{"compound": "CrH2", "space_group": "Fm-3m, No. 225", "method": "DFT-LDA", "remark": "not the ground state; doubtful", "maximum atom-resolved spin moment [μ_B]": 0.000}
{"compound": "Mn8TiZr3", "space_group": "P3m1, No. 156", "method": "DFT (PBE)", "maximum atom-resolved spin moment [μ_B]": 1.330}
{"compound": "inverse Heusler AlCoMn2", "space_group": "F-43m, No. 216", "system": "+2.4% isotropic strain within the (001) plane", "method": "PBE0", "remark": "doubtful", "maximum atom-resolved spin moment [μ_B]": 3.776}
{"compound": "TlNiKF6", "space_group": "Imma, No. 74", "method": "r2SCAN meta-GGA", "maximum atom-resolved spin moment [μ_B]": 1.740}
{"compound": "Ga3GdO6", "space_group": "Cm, No. 8", "system": "+3.6% (001) biaxial strain, out-of-plane dimension fixed", "method": "DFT (PBE)", "maximum atom-resolved spin moment [μ_B]": 6.767, "energy difference ΔE with respect to the unstrained lattice [meV per atom]": 26.41, "half-trace of the in-plane stress tensor (compression negative) [GPa]": 8.851}
{"compound": "NiCrCa2O5", "space_group": "Ima2, No. 46", "method": "PBE+U", "maximum atom-resolved spin moment [μ_B]": 2.290}
{"compound": "MoV2NbO6", "space_group": "R3, No. 146", "method": "r2SCAN meta-GGA", "maximum atom-resolved spin moment [μ_B]": 1.891}
{"compound": "Y6CoBr10", "space_group": "P-1", "system": "-2% uniaxial strain along [100]", "method": "DFT (PBEsol)", "remark": "doubtful: the cells may differ in a second way, such as a distortion that only some of them made, so their differences needn't come from the stated change", "maximum atom-resolved spin moment [μ_B]": 0.066, "energy difference ΔE with respect to the unstrained lattice [meV per atom]": 2.324, "uniaxial stress (tension positive) [GPa]": -0.890}